Within DD-r2SCAN + one-dimensional multiphonon theory with HSE06 coupling, the C–vacancy complex (C(As)–V(Ga)) in zinc blende gallium arsenide (net magnetization 1 μB (q = -1), 2 μB (q = -2), metastable geometry for q = -1) (remark: may be a broken-symmetry spin state; the pair isn't bound at some charges; from an extrapolated curve; such values missed their lab check badly, and real capture can be far faster) is found to have a direct multiphonon capture cross-section at 300 K (hole capture at charge -2) of 1.6e-14 cm².
the transition state of the gas-phase ligand exchange Rh(C2H4)2(acac) + AlCl3 → Rh(C2H4)2Cl + Al(acac)Cl2 (singlet path, step 1 of 2; acac: acetylacetonate) was studied in ωB97X-D3(BJ), where its magnitude of the imaginary frequency equals 148 cm-1, its C-Al distance (additional bond between the two reactants) equals 2.25 Å, its C-Al Mayer bond order (additional bond between the two reactants) equals 0.45 and its total Hirshfeld charge on the first reactant's atoms equals 0.32 e.
Within HSE06-D3//r2SCAN+rVV10, CH4 at the H-terminated 4H-SiC(000-1) surface, one H atom per topmost C (non-dissociative adsorption, θ = 1.02 nm⁻²) (remark: not checked against measurements) is found to have an adsorption energy (negative if bound) of -0.15 eV.
Within PBEsol on r2SCAN+rVV10 geometries, a shorted capacitor of polar (Pca21) HfO2 (001) between W(110) electrodes (8 cation planes thick, bcc W strained to fit the film, abrupt single-domain model, polarization counted from cubic fluorite, with 1/2 O added for each outermost cation at its top interface, polarized away from the top interface) (remark: not checked against measurements) is found to have an out-of-plane electric field in the film (negative if it opposes the polarization) of 1.8 MV/cm.
One impact of a neutral 25 eV Ar atom on bare α-Al2O3(0001) (incident along the normal, aimed at a point 0.1 Å from the highest Al atom, on a line that passes 0.10 Å from Al at the top and 1.61 Å from O 0.1 Å below the top, slab at 0 K, depths below the host's highest atom, negative above it) was studied in r2SCAN molecular dynamics (remark: one trajectory, not a mean), where its kinetic energy of the slab (at 1.2 fs) equals 0.00 eV, its kinetic energy of the slab (at 7.1 fs) equals 0.00 eV, its kinetic energy of the slab (at 13 fs) equals 0.00 eV, its kinetic energy of the slab (at 18.9 fs) equals 0.02 eV, its kinetic energy of the slab (at 26.3 fs) equals 7.19 eV and its kinetic energy of the slab (at 65.4 fs) equals 9.99 eV.
Within r2SCAN with HSE06 band edges, a Ba-for-Ga substitution (Ba(Ga)) in ordered Ga0.875Al0.125As [F-43m] (ordered alloy, 24g site, 4 As neighbours at a mean 2.46 Å) (remark: not converged with the cell's size; spin-orbit coupling matters here, and is left out; this method missed its lab check) is found to have a transition level above valence band (+1/0) of 0.46 eV and a transition level below conduction band (+1/0) of 1.02 eV.
Within LAK on r2SCAN geometries, an O atom (bonded to 1 In, 1 Ga and 1 Zn; 2.86 Å from the defect) at an O vacancy holding one H (charge -1; as H on metal; the missing O was bonded to 1 In and 3 Zn; nearest metals Zn at 1.7 Å, Zn at 1.9 Å, In at 2.0 Å, Zn at 2.1 Å and Zn at 3.3 Å) in amorphous multicomponent oxide with In, Ga and Zn cations in a mole ratio of 3:1:2 (remark: such values missed their lab check; a learned potential made the glass; it may ionize in a larger cell; metals trap two of the electrons, and in HSE06 such forms are almost never as stable as charge +1) is found to have a quadrupole coupling C_Q of ¹⁷O of 5.09 MHz.
The reaction O-AlEt2* + H2O → O-AlEt(OH)* + C2H6 (co-reactant's ligand exchange; following O-H* + AlEt3 → O-AlEt2* + C2H6; the grafted Al is bonded to two O of the surface) on hydroxylated m-ZrO2(-111) with 4.5 bridging OH per nm² (A_cell = 1.33 nm²) was studied in r2SCAN+rVV10 (remark: other bonds change too), where its zero-point correction to the reaction energy (from the separated reactants to the separated products) equals 0.09 eV.
Be+Ti co-substituted rocksalt GaN (cation-site fractions: 4.17% Be, 4.17% Ti) (zero external stress, random alloy modelled by one Ga44Be2Ti2N48 SQS) was studied in DFT-PBEsol (remark: the same calculation in r2SCAN+rVV10 missed its lab check), where its energy relative to the wurtzite phase equals 790.6 meV per formula unit.
Within HSE06-D3(BJ)//r2SCAN+rVV10, the etch step (*N)2(*NH)SiF + Cl(g) → (*N)2SiClF + *NH• (Cl• breaking the Si-N back bond (to *NH), from the Si side) on β-Si3N4(0001) slab whose surface carries 6.0 F atoms and 6.0 NH species per nm² (1.50 nm² slab cell) (remark: not checked against measurements; other bonds change too; without the halogen atom's spin-orbit coupling) is found to have a reaction energy (from the separated reactants to the product) of 3.57 eV.
Within LAK on r2SCAN geometries, an H atom (neighbours Zn at 1.73 Å (which has 4 O), In at 1.96 Å (5 O); nearest O at 2.51 and 2.61 Å) at an O vacancy holding one H (charge -1; as H on metal; the missing O was bonded to 1 In, 1 Ga and 1 Zn; nearest metals Zn at 1.5 Å, In at 2.1 Å, Ga at 2.5 Å, Zn at 3.3 Å and Zn at 3.4 Å) in amorphous multicomponent oxide with In, Ga and Zn cations in a mole ratio of 5:1:3 (remark: such values missed their lab check, which had only other elements; a learned potential made the glass; it may ionize in a larger cell; metals trap two of the electrons, and in HSE06 such forms are almost never as stable as charge +1) is found to have a quadrupole coupling C_Q of ²H of 0.036 MHz and a field-gradient asymmetry η of 0.87.
Within PBEsol (partly with r2SCAN force constants) + T-matrix and Boltzmann transport, Ni in an interstitial position (Ni(i)) in rutile tin dioxide (defect charge +2, spin moment 2 μB, concentration 1·10²⁰ cm⁻³, neglecting scattering by free electrons and holes) (remark: the same calculation in r2SCAN missed its lab check on dopants that give free carriers; the defect's scattering is probably a little low; leaves out scattering by the defect's spin or reorientation) is found to have a mean phonon-defect scattering rate from the force-constant change alone (1.5 THz) of 2.0 ns⁻¹, a mean phonon-defect scattering rate from the force-constant change alone (2 THz) of 8.7 ns⁻¹, a mean phonon-defect scattering rate from the force-constant change alone (3 THz) of 52 ns⁻¹, a mean phonon-defect scattering rate from the force-constant change alone (4 THz) of 62 ns⁻¹, a mean phonon-defect scattering rate from the force-constant change alone (6 THz) of 93 ns⁻¹ and a mean phonon-defect scattering rate from the force-constant change alone (8 THz) of 150 ns⁻¹.
Within rev-vdW-DF2, a bilayer of BiTeI (Te-Bi-I from the bottom) on BiTeI (I-Bi-Te from the bottom) in AcB CbA stacking (stacking sequence read from the bottom up, capital letters denote anions) (remark: not checked against measurements; sensitive to the choice of valence shells) is found to have an interlayer spacing between the facing atomic planes of 3.210 Å.
the gas-phase abstraction W((CH3)3CN)2(N(CH3)2)2 + CH3 → W(CH3C(CH2)(CH3)N)((CH3)3CN)(N(CH3)2)2 + CH4 was studied in transition-state theory with Eckart tunneling on PBE0-D3(BJ)//ωB97X-D3(BJ) (remark: not checked against measurements), where its log10 of the rate constant in cm³ molecule⁻¹ s⁻¹ (100 °C, high-pressure limit) equals -17.7, its log10 of the rate constant in cm³ molecule⁻¹ s⁻¹ (200 °C, high-pressure limit) equals -16.9, its log10 of the rate constant in cm³ molecule⁻¹ s⁻¹ (300 °C, high-pressure limit) equals -16.3 and its log10 of the rate constant in cm³ molecule⁻¹ s⁻¹ (400 °C, high-pressure limit) equals -15.8.
Within transition-state theory on r2SCAN+rVV10, a single Ir adatom on monolayer MoS2 under 3% of biaxial tension (remark: this method missed its lab check on barriers; the prefactor is assumed, and may be tenfold off) is found to have a rate per path of hopping in the easiest direction (25 °C) of 1100 s⁻¹, a rate per path of hopping in the easiest direction (100 °C) of 130000 s⁻¹, a rate per path of hopping in the easiest direction (250 °C) of 3e+07 s⁻¹ and a rate per path of hopping in the easiest direction (400 °C) of 6.7e+08 s⁻¹.
The Al–Ni complex (Al(Si)–Ni(i)) in c-silicon (spin-polarized, total moment 1 μB at charge state 0 and 0 μB at charge state -1) was studied in HISS (remark: this method missed its lab check), where its transition level above valence band (0/-1) equals 1.00 eV and its transition level below conduction band (0/-1) equals 0.43 eV.
a single Al adatom at a close-packed step of Au(100) was studied in DFT-PBEsol (remark: the same calculation in r2SCAN+rVV10 missed its lab check on metal adatoms), where its adsorption energy at the step's foot, from the free atom (negative if bound) equals -4.728 eV.
An Y-for-Zr substitution (Y(Zr)) in zirconium nitride [Fm-3m] (element-rich limits at μi = μi(pure element) or where a vacancy formation energy reaches zero, other compounds neglected) was studied in PBEsol on r2SCAN geometries (remark: not checked against measurements), where its solution energy (Zr-rich, Y from bulk Y) equals -0.24 eV and its solution energy (N-rich, Y from bulk Y) equals -3.21 eV.
Within r2SCAN ΔSCF on r2SCAN+rVV10 geometries, a surface Ge atom (bonded to 3 Ge, and to Zr of the adsorbate; 0.2 Å below the adsorbate-free surface's top heavy atom; one of 2 alike) beside intact adsorbed Zr(NMe2)4 on bare Ge(100), with buckled dimers (p(2×2)) (coverage 0.78 per nm²) (remark: its lab check passed, but had no case like this; a 3p hole stands in for the 3d one) is found to have a core-level Ge 3d5/2 binding energy (from the vacuum level of the adsorbate-free surface, calibrated to one measured line) of 33.28 eV, a core-level Ge 3d5/2 binding-energy shift (relative to the substrate's own line) of -0.52 eV, an initial-state part of the Ge 3d5/2 shift (relative to the substrate's own line) of -0.57 eV and a final-state (screening) part of the Ge 3d5/2 shift (relative to the substrate's own line) of 0.05 eV.
the GaSe monolayer supported on a polar α-In2Se3-like In2Te3 monolayer (2×2/√3×√3 interface, twist θ = 30°, polar sheet strained to commensurability, its P toward GaSe, contact on its CN = 4 side) was studied in rev-vdW-DF2 (remark: not checked against measurements), where its valence band maximum relative to the vacuum above equals -4.841 eV and its conduction band minimum relative to the vacuum above equals -4.378 eV.
Within DFT-r2SCAN, an O atom (bonded to 3 Ga at 1.85 to 1.96 Å) in amorphous gallium zinc oxide with an atomic Ga:Zn ratio of 5:1 (quenched structure 4, no defects) (remark: such values missed their lab check; a learned potential made the glass) is found to have a quadrupole coupling C_Q of ¹⁷O of 5.11 MHz and a field-gradient asymmetry η of 0.41.
Within DLPNO-CCSD(T)/CBS//B3LYP-D4 plus ωB97M-V/SMD solvation, the wet-etch step in which aqueous NH2O⁻ breaks the Si-H bond of the silicon model cluster Si(SiH3)2(OH)-H (explicit solvation by 3 further H2O, 1 mol dm⁻³ etchant, by an associative mechanism) (remark: this method missed its lab check; the change with temperature is unreliable) is found to have a log10 of the Eyring rate per bond in s⁻¹ (80 °C, 1 mol/L of etchant) of 3.0.
The Sn–Zn complex (Sn(In)–Zn(Ga)) in CuAu-I ordered In0.5Ga0.5As (In and Ga in alternate (001) planes (the real alloy is mostly random), charge 0, atom: As with 1 Ga at 2.48 Å, 1 Zn at 2.51 Å, 1 Sn at 2.60 Å and 1 In at 2.63 Å, 2.5 Å from the defect) was studied in HSE06 ΔSCF on r2SCAN geometries (remark: such values missed their lab check; one k-point can split like atoms by about 0.3 eV), where its core-level As 3d binding-energy shift (relative to the perfect crystal) equals 0.08 eV.
An Ir-for-Al substitution (Ir(Al)) in magnesium aluminate spinel was studied in DFT-HSE06 (remark: this charge state isn't settled), where its distance from the Ir atom to its nearest neighbour, O (charge -1) equals 2.08 Å, its displacement of the Ir atom from the lattice site (charge -1) equals 0.00 Å, its distance from the Ir atom to its nearest neighbour, O (charge -2) equals 2.08 Å and its displacement of the Ir atom from the lattice site (charge -2) equals 0.03 Å.
a Si dangling bond (backed by three C) with added OH near the interface of nitrided SiO2 on the polar faces of 4H-SiC (interface 1 of nitrided SiO2 on Si-face 4H-SiC (0001), 0.7 Å into the 4H-SiC) was studied in HISS (remark: one site in one model; the site was built around H, so may be tight; a lower structure may be missing; its depth differs with its charge; not checked against measurements), where its binding energy (positive if bound) relative to a free OH radical (charge 0 before and after) equals 5.44 eV, its binding energy (positive if bound) relative to a free OH radical (Fermi level at the VBM of 4H-SiC) equals 3.62 eV, its binding energy (positive if bound) relative to a free OH radical (Fermi level at mid-gap of 4H-SiC) equals 5.44 eV and its binding energy (positive if bound) relative to a free OH radical (Fermi level at the CBM of 4H-SiC) equals 5.08 eV.
Within PBEsol ΔSCF on HSE06 geometries, an O atom (bonded to 2 Si at 1.65 to 1.66 Å and 1 Zr at 2.37 Å; 3.6 Å from the defect's centre; 0.7 Å into the amorphous SiO2 from the interface) at interstitial H (charge +1; 0.9 Å into the amorphous ZrO2 from the interface) in a stack of amorphous ZrO2 film on amorphous SiO2 (remark: atoms' shifts narrowly missed their lab check; one small model of the interface; includes a wider rearrangement of the stack; includes this model's interface dipole) is found to have a core-level O 1s binding-energy shift (relative to the mean line inside the amorphous ZrO2 without the defect) of 2.26 eV, an initial-state part of the O 1s shift (relative to the mean line inside the amorphous ZrO2 without the defect) of 0.89 eV and a final-state (screening) part of the O 1s shift (relative to the mean line inside the amorphous ZrO2 without the defect) of 1.37 eV.
WS2 [P63/mmc] (2H polytype, in tension along [2-1-10], other stresses relaxed) was studied in r2SCAN+rVV10 (remark: the structure may change to another form before the highest stress), where its true tensile stress (at 15.3% tensile strain) equals 20.2 GPa, its true tensile stress (at 15.6% tensile strain) equals 20.3 GPa, its true tensile stress (at 15.9% tensile strain) equals 20.4 GPa, its true tensile stress (at 16.2% tensile strain) equals 20.2 GPa, its true tensile stress (at 16.6% tensile strain) equals 20.5 GPa and its true tensile stress (at 16.9% tensile strain) equals 20.6 GPa.
Zn2SnO4 (P4122) with F at 1.56% of the O positions and a dopant density of 7.7×10^20 cm^-3 (ordered neutral dopant array, site next to 3 zinc and 1 tin atoms, undoped r2SCAN cell, site symmetry 1, no spin-orbit coupling) was studied in TASK on r2SCAN geometries (remark: not checked against measurements; another form is close in energy, and other methods may prefer it), where its number of free electrons per dopant equals 1.
Within HSE06//r2SCAN+rVV10, α-quartz SiO2(10-10) with 7.6 vicinal silanols per nm², after adsorbing 0.8 HF per nm² (1.31 nm² slab cell) is found to have a shift of the vacuum level from the unmodified surface (against the potential deep in the slab) of 0.01 eV.
Within RPBE on r2SCAN geometries, Na impurity in molybdenum monocarbide [P-6m2] (element-rich limits at μi = μi(pure element) or where a vacancy formation energy reaches zero, other compounds neglected) (remark: the same calculation in r2SCAN missed its lab check; this route is in doubt) is found to have an equilibrium activation energy of diffusion by Mo vacancies, from its most stable site (Mo-rich) of 7.90 eV and an equilibrium activation energy of diffusion by Mo vacancies, from its most stable site (C-rich) of 7.53 eV.
Within RPBE//rev-vdW-DF2, the surface reaction cyclo[CH2CH2CH2CH2CH2](ads) → cyclo[CH2CH2CH2CH2CH](ads) + H(ads) on Rh(100) (remark: not checked against measurements) is found to have a reaction energy (each species adsorbed separately) of 0.26 eV.
The P–P complex (P(In)–P(In)) in zinc blende indium phosphide (charge +2, Cs symmetry, local vibrational mode: the 2nd highest of 12 found about its light atoms, shared by the defect's P and P) was studied in DFT-r2SCAN (remark: the defect has a further local mode, which wasn't calculated; further local modes may be missing; may depend on the cell's size and k-points), where its share of the mode's kinetic energy (on a P 2.23 Å from the defect's P) equals 0.03, its share of the mode's kinetic energy (on a P 2.29 Å from the defect's P, the higher in share of 2 such) equals 0.03, its share of the mode's kinetic energy (on a P 2.29 Å from the defect's P, the lower in share of 2 such) equals 0.02 and its angle of the motion from a ⟨111⟩ direction (for the defect's P with the shorter distance to its nearest P) equals 10 degrees.